Within harmonic transition-state theory on RPBE//rev-vdW-DF2, the reaction AlF* → Al* + F* on Al-terminated γ-TiAl(110) (remark: the saddle has no imaginary mode on a rigid slab; may include the slab's own magnetism) is found to have a log10(k_1/s⁻¹), forward step, T = 200 °C of 2.8, a log10(k_1/s⁻¹), forward step, T = 300 °C of 4.6, a log10(k_1/s⁻¹), forward step, T = 400 °C of 5.7, a log10 of the reverse reaction rate per site in s⁻¹ at unit coverages and 300 °C of 13.1 and a log10 of the fraction of gas-phase collisions with the surface that lead to reaction at 300 °C of 0.0. *MoO2F → *MoOF + *O over Mo(111) was studied in harmonic transition-state theory on r²SCAN+rVV10//rev-vdW-DF2 (remark: the same calculation in rev-vdW-DF2 missed its lab check on barriers), where its log10(k_1/s⁻¹), forward step, T = 200 °C equals 1.2, its log10(k_1/s⁻¹), forward step, T = 300 °C equals 3.3, its log10(k_1/s⁻¹), forward step, T = 400 °C equals 4.8 and its log10 of the reverse reaction rate per site in s⁻¹ at unit coverages and 300 °C equals 7.2. SiH(CH3)3* → Si(CH3)3* + H* on Ru(0001) precovered with 11.8 Si/nm² (1.02 nm² surface supercell) was studied in harmonic transition-state theory on rev-vdW-DF2 (remark: this method missed its lab check on clean surfaces' barriers; the surface itself rearranges; the layer rearranges into a lower form than its reference; counts from the reactant's rearranged layer; may be too fast, as any rise to the separated fragments isn't counted), where its log10(k_1/s⁻¹), forward step, T = 200 °C equals 9.2, its log10(k_1/s⁻¹), forward step, T = 300 °C equals 9.6 and its log10(k_1/s⁻¹), forward step, T = 400 °C equals 9.9. TaI5* + H* → TaI4* + HI* on Si-terminated TaSi2(10-12) was studied in harmonic transition-state theory on optB88-vdW//rev-vdW-DF2 (remark: the same calculation in rev-vdW-DF2 missed its lab check on barriers; the barrier may be far too high, as the path may not begin at the reactant's lowest pose; only an estimate, as no saddle converged), where its base-10 logarithm of the per-site forward rate constant in s⁻¹ at 200 °C and unit coverages equals -10.3, its base-10 logarithm of the per-site forward rate constant in s⁻¹ at 300 °C and unit coverages equals -6.1, its base-10 logarithm of the per-site forward rate constant in s⁻¹ at 400 °C and unit coverages equals -3.2 and its log10 of the reverse reaction rate per site in s⁻¹ at unit coverages and 300 °C equals -4.8. the reaction NbH2* → NbH* + H* on Si-terminated NbSi2(10-12) was studied in harmonic transition-state theory on RPBE//rev-vdW-DF2 (remark: the surface itself rearranges), where its log10(k_1/s⁻¹), forward step, T = 200 °C equals 8.9, its log10(k_1/s⁻¹), forward step, T = 300 °C equals 9.7, its log10(k_1/s⁻¹), forward step, T = 400 °C equals 10.2 and its log10 of the reverse reaction rate per site in s⁻¹ at unit coverages and 300 °C equals 10.0. Within harmonic transition-state theory on optB88-vdW//rev-vdW-DF2, Ni(CH2CHCH2)2_ads → Ni(CH2CHCH2)(CH2CHCH)_ads + H_ads on silicon-terminated NiSi2(111) (remark: the same calculation in rev-vdW-DF2 missed its lab check on barriers) is found to have a log10(k_1/s⁻¹), forward step, T = 200 °C of 0.1, a log10(k_1/s⁻¹), forward step, T = 300 °C of 2.3, a log10(k_1/s⁻¹), forward step, T = 400 °C of 3.9, a log10 of the reverse reaction rate per site in s⁻¹ at unit coverages and 300 °C of 3.3 and a log10 of the fraction of gas-phase collisions with the surface that lead to reaction at 300 °C of 0.0. the formation of ScCl2* and AlCl* from ScCl3* and Al* on the Al/Sc-terminated Al3Sc (111) facet was studied in harmonic transition-state theory on rev-vdW-DF2 (remark: this method missed its lab check on barriers), where its base-10 logarithm of the per-site forward rate constant in s⁻¹ at 200 °C and unit coverages equals 2.9, its base-10 logarithm of the per-site forward rate constant in s⁻¹ at 300 °C and unit coverages equals 4.6, its base-10 logarithm of the per-site forward rate constant in s⁻¹ at 400 °C and unit coverages equals 5.8 and its log10 of the reverse reaction rate per site in s⁻¹ at unit coverages and 300 °C equals 10.5. Within harmonic transition-state theory on r²SCAN+rVV10//rev-vdW-DF2, bond scission in Mo(CO)4* to give Mo(CO)3* and CO* on a β-Mo2N(001) slab terminated by Mo and N atoms (remark: the same calculation in rev-vdW-DF2 missed its lab check on barriers; a bond is so stretched that an adsorbate may be little more than its pieces; a ligand is bound by another atom than usual; the saddle has no imaginary mode on a rigid slab) is found to have a log10(k_1/s⁻¹), forward step, T = 200 °C of 7.7, a log10(k_1/s⁻¹), forward step, T = 300 °C of 8.6 and a log10(k_1/s⁻¹), forward step, T = 400 °C of 9.2. the reaction N2H4* → 2 NH2* on Ir(111) precovered with 1.9 (MeCp) per nm² (1.61 nm² surface supercell) was studied in harmonic transition-state theory on RPBE//rev-vdW-DF2, where its log10(k_1/s⁻¹), forward step, T = 200 °C equals 7.6, its log10(k_1/s⁻¹), forward step, T = 300 °C equals 8.4, its log10(k_1/s⁻¹), forward step, T = 400 °C equals 8.9 and its log10 of the reverse reaction rate per site in s⁻¹ at unit coverages and 300 °C equals 1.8. Within harmonic transition-state theory on rev-vdW-DF2, the reaction cyclo[CH(SiI2)CHCHCHCH]* → cyclo[CH(SiI)CHCHCHCH]* + I* on Si-terminated CoSi2(111) (remark: this method missed its lab check on barriers; the saddle has no imaginary mode on a rigid slab) is found to have a log10(k_1/s⁻¹), forward step, T = 200 °C of 12.3, a log10(k_1/s⁻¹), forward step, T = 300 °C of 12.4, a log10(k_1/s⁻¹), forward step, T = 400 °C of 12.5 and a log10 of the reverse reaction rate per site in s⁻¹ at unit coverages and 300 °C of 8.6. *CH3C(CH3)N → *CH3C(CH2)N + *H over W(110) was studied in harmonic transition-state theory on r²SCAN+rVV10//rev-vdW-DF2 (remark: the same calculation in rev-vdW-DF2 missed its lab check on barriers), where its log10(k_1/s⁻¹), forward step, T = 200 °C equals 7.8, its log10(k_1/s⁻¹), forward step, T = 300 °C equals 8.7, its log10(k_1/s⁻¹), forward step, T = 400 °C equals 9.3 and its log10 of the reverse reaction rate per site in s⁻¹ at unit coverages and 300 °C equals 0.3. Within harmonic transition-state theory on rev-vdW-DF2, the reaction cyclo[CH(Si)CHCHCHCH]* → (Cp)* + Si* on Ni/Si-terminated NiSi(111) (remark: this method missed its lab check on barriers) is found to have a log10(k_1/s⁻¹), forward step, T = 200 °C of 10.1, a log10(k_1/s⁻¹), forward step, T = 300 °C of 10.8, a log10(k_1/s⁻¹), forward step, T = 400 °C of 11.3 and a log10 of the reverse reaction rate per site in s⁻¹ at unit coverages and 300 °C of 5.6.